DFT results

When V_O near the interfaces of SiO2 on polar-terminated GaN (a-SiO2/GaN(0001) Ga-face, interface 1, 4.4 Å into the a-SiO2, site bonded to 2 Si) is calculated with r2SCAN (remark: one site in one model; one charge is only metastable; the defect moves or rebonds away from this site; a nearby site is lower; a lower state of another sort isn't counted; not converged with the cell's size; the same calculation in HSE06 missed its lab check), the thermodynamic charge transition level ε(+2/+1) referenced to the GaN valence band maximum is 5.47 eV.

When the fcc Ir(111) / δ-Ni2Si(010) junction (sequence from the lowest layer up, 11:2 near-coincidence of surface cells, strains within 2%, 1° rotation between one crystal's close-packed rows and the next's) is calculated with r2SCAN (remark: an idealized interface), the net sheet charge density of the lower Ir (Bader partitioning) is -4.4 e/nm² and the net Bader charge per unit area of the upper Ni2Si is 4.4 e/nm².

We ran r²SCAN+rVV10 on polar orthorhombic (Pca21) ZrO2 with La on 12.5% of the cation sites and Ta on 12.5% of the cation sites (stress-free, one quasi-random Zr24La4Ta4O64 cell, single domain, axis 1 the long one and 3 along the polarization as counted from fluorite) (remark: not checked against measurements; the polar phase is strongly distorted; uncertain, as one strain is very soft; functionals disagree widely) and found that its d33 is -32.0 pm/V.

When a surface Cu atom (bonded to H and 9 Cu, and to Si of the adsorbate; 0.1 Å above the adsorbate-free surface's top heavy atom) beside intact adsorbed Si2H6 on pristine Cu(111) (surface coverage 1.14 nm⁻²) is calculated with PBEsol ΔSCF on r²SCAN+rVV10 geometries (remark: its lab check passed, but had no case like this; partly dissociated, with a bond stretched by over 18%; at best metastable, as a reacted form is lower), the Cu 2p3/2 binding energy (referenced to the Fermi level, calibrated to one measured line) is 933.02 eV and the ΔBE(Cu 2p3/2) vs. the substrate peak is 0.21 eV.

When the etch step (*N)2HfF2 + H2O(g) → (*N)HfF2(OH) + *NH (H2O breaking the Hf-N back bond; once the site has reacted with 1 HF; Hf in place of the reacting Si atom; the site also has a dative bond to *NH; the site also has a dative bond to *NH2) on β-Si3N4(0001) with 6.0 NH2 and 6.0 NH per nm² (1.50 nm² cell) is calculated with transition-state theory on HSE06-D3(BJ)//r²SCAN+rVV10 (remark: r2SCAN+rVV10 missed its lab check on barriers; a higher saddle may lie on the way), the decadic logarithm of the barrier-crossing frequency per vacant site in s⁻¹ from the gas at 1 Torr and 25 °C is -10.2, the decadic logarithm of the barrier-crossing frequency per vacant site in s⁻¹ from the gas at 1 Torr and 250 °C is -5.2, the decadic logarithm of the barrier-crossing frequency per vacant site in s⁻¹ from the gas at 1 Torr and 600 °C is -2.4, the common logarithm of the rate coefficient in s⁻¹ for crossing the barrier from the adsorbed state at 25 °C is -8.9, the common logarithm of the rate coefficient in s⁻¹ for crossing the barrier from the adsorbed state at 250 °C is -0.1 and the common logarithm of the rate coefficient in s⁻¹ for crossing the barrier from the adsorbed state at 600 °C is 4.5.

We ran r²SCAN+rVV10 with HSE06 band edges on H substituting for Sb (H(Sb)) in zinc-blende indium antimonide (remark: a charge may not be stable; a further charge may be stable; this method missed its lab check) and found that its lowest charge state that is stable is 0.00 e.

When an isolated neutral B–Mg atom pair (μ < 0 if Mg is δ−, lowest-energy electronic solution found) is calculated with scalar-relativistic r²SCAN, the net electric dipole at a pair distance of 1.3 Å is 2.02 D, the net electric dipole at a pair distance of 1.4 Å is 2.42 D, the net electric dipole at a pair distance of 1.5 Å is 2.77 D, the net electric dipole at a pair distance of 1.6 Å is 3.06 D, the net electric dipole at a pair distance of 1.8 Å is 3.49 D and the net electric dipole at a pair distance of 2 Å is 1.67 D.

When polar orthorhombic HfO2 (space group 29) with a cation-site Zr fraction of 50% (zero external stress, random alloy modelled by one Hf16Zr16O64 SQS) is calculated with HSE06, the ⟨ε^S⟩, static relative permittivity is 22.7, the static dielectric tensor component ε11 at fixed strain, with 1 along the long axis a is 19.7, the ε22(0), electronic plus ionic, at fixed strain is 24.6 and the κ along the polar axis c (static, fixed strain) is 23.7.